Computed values

Interstitial N in wurtzite ZnO [P63mc] (charge 0, Cs symmetry) was studied in PBEsol at r²SCAN's lattice, where its N–O bond length at the defect equals 1.363 Å.

Within r²SCAN, Hf on Si's site next to N on O's site in α-quartz SiO2 [P3221] (charge +2, C1 symmetry) is found to have a N–O bond length at the defect of 1.329 Å and a net μ<sub>spin</sub> of 1 μB.

Within RPBE at r²SCAN's lattice, a N-for-O substitution adjacent to a missing O atom in monoclinic HfZrO<sub>4</sub> (HZO) [Pc] (polar orthorhombic phase, alternating Hf and Zr (001) planes, +3 charge state, 3-fold coordinated O site, C1 symmetry) is found to have a N–O bond length at the defect of 1.521 Å.

A Mg-for-Hf substitution adjacent to a N-for-O substitution in monoclinic hafnia [P2<sub>1</sub>/c] (defect charge 0, O site with CN = 3, C1 point symmetry) was studied in PBEsol at r²SCAN's lattice, where its N–O bond length at the defect equals 1.374 Å.